DFT results

With DFT (r2SCAN), we obtain for BaTiGeO5 [C2/c] a ⟨V_Bader⟩(Ba) of 22.4 Å^3, a ⟨V_Bader⟩(Ti) of 7.0 Å^3, a ⟨V_Bader⟩(Ge) of 8.0 Å^3 and a ⟨V_Bader⟩(O) of 14.3 Å^3.
With r²SCAN+rVV10, we obtain for C20H14MnO10 [P-1] a ⟨V_Bader⟩(Mn) of 9.9 Å^3, a ⟨V_Bader⟩(H) of 4.8 Å^3, a ⟨V_Bader⟩(C) of 9.1 Å^3 and a ⟨V_Bader⟩(O) of 16.1 Å^3.
With DFT (r2SCAN), we obtain for Ba2Pd7 [R-3m] a ⟨V_Bader⟩(Ba) of 23.4 Å^3 and a ⟨V_Bader⟩(Pd) of 19.1 Å^3.
With r²SCAN+U, we obtain for InVO2 [C2/m] a ⟨V_Bader⟩(In) of 19.6 Å^3, a ⟨V_Bader⟩(V) of 7.9 Å^3 and a ⟨V_Bader⟩(O) of 12.2 Å^3.
Calculations on C7H14O6P2 [C2/c] with r²SCAN+rVV10 yield a ⟨V_Bader⟩(C) of 8.9 Å^3, a ⟨V_Bader⟩(H) of 6.2 Å^3, a ⟨V_Bader⟩(P) of 3.6 Å^3 and a ⟨V_Bader⟩(O) of 16.1 Å^3.
With DFT (r2SCAN), we obtain for CaInSn2 [P4/mmm] a ⟨V_Bader⟩(Ca) of 14.4 Å^3, a ⟨V_Bader⟩(In) of 27.5 Å^3 and a ⟨V_Bader⟩(Sn) of 31.7 Å^3.
Calculations on K4BrCl3 [Cmmm] with r²SCAN+rVV10 yield a ⟨V_Bader⟩(K) of 21.5 Å^3, a ⟨V_Bader⟩(Br) of 45.6 Å^3 and a ⟨V_Bader⟩(Cl) of 40.0 Å^3.
With DFT (r2SCAN), we obtain for Zr2CuAl [Amm2] a ⟨V_Bader⟩(Zr) of 17.4 Å^3, a ⟨V_Bader⟩(Cu) of 21.5 Å^3 and a ⟨V_Bader⟩(Al) of 18.4 Å^3.
With DFT (r2SCAN), we obtain for Hf2MoIr [P4/mmm] a ⟨V_Bader⟩(Hf) of 13.4 Å^3, a ⟨V_Bader⟩(Mo) of 20.6 Å^3 and a ⟨V_Bader⟩(Ir) of 23.2 Å^3.
With r²SCAN+rVV10, we obtain for C10H9ClN2O4 [Pc] a ⟨V_Bader⟩(C) of 10.1 Å^3, a ⟨V_Bader⟩(H) of 5.5 Å^3, a ⟨V_Bader⟩(O) of 17.1 Å^3, a ⟨V_Bader⟩(N) of 14.2 Å^3 and a ⟨V_Bader⟩(Cl) of 5.5 Å^3.
With DFT (r2SCAN), we obtain for Rb3InO3 [C2/m] a ⟨V_Bader⟩(Rb) of 26.6 Å^3, a ⟨V_Bader⟩(In) of 16.3 Å^3 and a ⟨V_Bader⟩(O) of 19.6 Å^3.
Calculations on Sc3PtAl3Ge2 [P-62m] with DFT (r2SCAN) yield a ⟨V_Bader⟩(Sc) of 11.6 Å^3, a ⟨V_Bader⟩(Pt) of 36.1 Å^3, a ⟨V_Bader⟩(Al) of 8.9 Å^3 and a ⟨V_Bader⟩(Ge) of 29.9 Å^3.
With r²SCAN+rVV10, we obtain for Fr2NaAlAs2 [Ibam] a ⟨V_Bader⟩(Fr) of 42.8 Å^3, a ⟨V_Bader⟩(Na) of 9.8 Å^3, a ⟨V_Bader⟩(Al) of 8.3 Å^3 and a ⟨V_Bader⟩(As) of 43.1 Å^3.
Calculations on Rb2SnI2Cl2 [I4/mmm] with r²SCAN+rVV10 yield a ⟨V_Bader⟩(Rb) of 31.1 Å^3, a ⟨V_Bader⟩(Sn) of 21.5 Å^3, a ⟨V_Bader⟩(I) of 60.9 Å^3 and a ⟨V_Bader⟩(Cl) of 32.9 Å^3.
With r²SCAN+rVV10, we obtain for Pb4I7Br [P3m1] a ⟨V_Bader⟩(Pb) of 26.6 Å^3, a ⟨V_Bader⟩(I) of 49.5 Å^3 and a ⟨V_Bader⟩(Br) of 39.9 Å^3.
Calculations on Sc6Os7Al16 [Fm-3m] with DFT (r2SCAN) yield a ⟨V_Bader⟩(Sc) of 12.5 Å^3, a ⟨V_Bader⟩(Os) of 39.2 Å^3 and a ⟨V_Bader⟩(Al) of 7.5 Å^3.
With DFT (r2SCAN), we obtain for Mg2Ag5In3 [C2/m] a ⟨V_Bader⟩(Mg) of 7.5 Å^3, a ⟨V_Bader⟩(Ag) of 22.8 Å^3 and a ⟨V_Bader⟩(In) of 24.8 Å^3.
Calculations on Au2InGa3 [P-1] with DFT (r2SCAN) yield a ⟨V_Bader⟩(Au) of 24.0 Å^3, a ⟨V_Bader⟩(In) of 19.5 Å^3 and a ⟨V_Bader⟩(Ga) of 16.3 Å^3.
Calculations on Zr4PtCu [P4/mmm] with DFT (r2SCAN) yield a ⟨V_Bader⟩(Zr) of 17.7 Å^3, a ⟨V_Bader⟩(Pt) of 24.9 Å^3 and a ⟨V_Bader⟩(Cu) of 20.1 Å^3.
Calculations on RbMnRuAs2 [I-4m2] with DFT (r2SCAN) yield a ⟨V_Bader⟩(Rb) of 26.3 Å^3, a ⟨V_Bader⟩(Mn) of 12.4 Å^3, a ⟨V_Bader⟩(Ru) of 19.6 Å^3 and a ⟨V_Bader⟩(As) of 27.5 Å^3.
With r²SCAN+rVV10, we obtain for C10H13BrN2O4 [P2_1] a ⟨V_Bader⟩(C) of 9.3 Å^3, a ⟨V_Bader⟩(H) of 5.5 Å^3, a ⟨V_Bader⟩(O) of 16.7 Å^3, a ⟨V_Bader⟩(N) of 9.8 Å^3 and a ⟨V_Bader⟩(Br) of 40.4 Å^3.
With DFT (r2SCAN), we obtain for Cd4Be3Si3O12S [P-43n] a ⟨V_Bader⟩(Cd) of 17.7 Å^3, a ⟨V_Bader⟩(Be) of 1.4 Å^3, a ⟨V_Bader⟩(Si) of 2.8 Å^3, a ⟨V_Bader⟩(O) of 15.7 Å^3 and a ⟨V_Bader⟩(S) of 31.3 Å^3.
Calculations on AcHSe [P6_3/mmc] with DFT (r2SCAN) yield a ⟨V_Bader⟩(Ac) of 24.0 Å^3, a ⟨V_Bader⟩(H) of 9.6 Å^3 and a ⟨V_Bader⟩(Se) of 32.8 Å^3.
With DFT (r2SCAN), we obtain for Rh5Zn2Al [I4/mmm] a ⟨V_Bader⟩(Rh) of 16.3 Å^3, a ⟨V_Bader⟩(Zn) of 10.8 Å^3 and a ⟨V_Bader⟩(Al) of 5.4 Å^3.